{"formula": "SrBi2O4", "sg": "C2/m", "xc": "DFT-HSE06", "calculated lowest direct bandgap [eV]": 3.84, "calculated E_gap with SO coupling [eV]": 3.58, "calculated spin-orbit-corrected direct band-gap energy [eV]": 3.68}